HfSc2SrO6 (space group R32, #155) | MACE-MPA-0 (machine-learned potential) (remark: without LO-TO splitting) | highest Γ-point phonon frequency: 711 cm-1